{"formula": "amorphous-state ZrF4", "case": "reaction Zr* + 4 F* + HNMe2(g) → Zr vacancy + ZrF3(NMe2)(g) + HF(g) at a top Zr atom (originally bonded to 6 F), 1.39 nm² cell", "xc": "HSE06-D3(BJ)//r²SCAN+rVV10", "remark": "r2SCAN+rVV10 missed its lab check on which materials etch; one site of one small amorphous model", "overall reaction energy, normalized per atom removed [eV]": 3.80}